Computed values

According to PET-OMat-S (machine-learned potential), tetragonal In2AlP3 (space group I-4m2) (lattice parameters set to In2AlAs3 values) has a K0 of 36 GPa. At the PET-OMat-S (machine-learned potential) level, Zr2HfN3 (space group Immm) shows a K0 of 241 GPa.